compound; symmetry; method; formation energy [eV per atom]
Mg3Zn3S2Te4; Cm; HSE06; -0.92